Simulation summary

According to DD-r²SCANH with spin-orbit coupling, Li₃CuMgBeAl₄Se₂S₈ [P1] has an excess of the least direct gap over the band gap by DD-r2SCANH of 0.00 eV. At the r2SCAN level, KNaSr2Ti2Ta2N8 [P4mm] shows a share of the equilibrium shape on its main form of face of 67 %, an elongation of the equilibrium shape of 1 and a formation energy of a 5 nm particle of -1.195 eV per atom.